Task: estimate the DFT-r2SCAN result for the 193Ir Mössbauer spectrum of HfZr2IrCu2Al3 (Amm2).
Answer: quadrupole splitting (QS) at the Ir site -2.11 mm/s, iridium electric field gradient (V_zz) -13.7 ×10²¹ V/m² and asymmetry parameter η of the Ir EFG tensor 0.07

Task: estimate the DFT-r2SCAN result for Ir-193 Mossbauer data on IrPtSn2 (P-3m1).
Answer: quadrupole splitting (QS) at the Ir site -3.78 mm/s, iridium electric field gradient (V_zz) -24.5 ×10²¹ V/m² and asymmetry parameter η of the Ir EFG tensor 0.00